{"formula": "BaLaCoO4", "sg": "P4/nmm", "xc": "DFT (r2SCAN)", "crystal density [g/cc]": 6.95, "cohesion energy [eV/atom]": 5.80}
{"formula": "polydymite (trinickel tetrasulfide)", "xc": "DFT (PBE)", "crystal density [g/cc]": 4.78, "signed distance to the hull of all other phases (positive above) [meV per atom]": -66, "cohesion energy [eV/atom]": 4.17, "DOS at the Fermi level [per eV per atom]": 0.65, "experiment": "density 4.7458 g/cm³ (300 K)"}